| Formula | Space group | System | experiment | Theory | Phonon-limited basal-plane resistivity at 300 K [μΩ cm] | ρph(300 K) along c [μΩ cm] | λep | Mean free path of electrons at 300 K [nm] |
|---|---|---|---|---|---|---|---|---|
| tetragonal MoAl | P4/nmm | - | - | PBEsol | 12.59 | 27.43 | 0.312 | 8.913 |
| Nb3Cu2 | I4/mmm | - | - | r2SCAN | 19.48 | 26.00 | 0.510 | 5.887 |
| hexagonal TaMoC₂ | P6̄ | - | - | r2SCAN | 77.55 | 104.4 | 0.913 | 2.638 |
| trigonal Y₂PdAl₆ | P3̄m1 | - | - | r2SCAN | 29.40 | 32.01 | 0.395 | 6.637 |
| tetragonal Ti₂HfNbC₄ | P4mm | cell parameters taken from Ti₂TaNbC₄ | - | r2SCAN | 19.26 | 15.65 | 0.437 | 8.386 |
| tetragonal Zr₂Al | I4/mcm | cell parameters taken from Zr₂Si | unstrained Zr2Al (phase not stated): resistivity = 80 μΩ cm (293 K) | PBEsol | 46.85 | 30.45 | 0.564 | 3.144 |
| tetragonal ZrAgAl₂ | P4/mmm | cell parameters taken from ZrCuAl₂ | - | r2SCAN | 12.25 | 8.974 | 0.228 | 14.37 |
| trigonal VTaNb | P3m1 | - | - | r2SCAN | 43.05 | 37.77 | 1.350 | 1.632 |
| tetragonal MgHf₂Ir₃ | P4/mmm | cell parameters taken from MgNb₂Ir₃ | - | PBEsol | 11.67 | 11.69 | 0.562 | 10.96 |
| tetragonal CdTi₂Mo | P4/mmm | - | - | r2SCAN | 36.90 | 38.03 | 0.545 | 3.710 |
| hexagonal Ti₃C₂Ge | P6₃/mmc | (0001) biaxial strain, ε = -0.8% | unstrained Ti3C2Ge (MAX phase, P63/mmc): resistivity = 28 μΩ cm (300 K, residual resistivity ratio 5.6); unstrained Ti3C2Ge (P63/mmc): resistivity = 28.6 μΩ cm (ceramic) | PBEsol | 13.75 | 19.25 | 0.270 | 11.23 |
| tetragonal Nb₂Ga | I4/mmm | - | - | r2SCAN | 66.84 | 39.30 | 0.636 | 2.211 |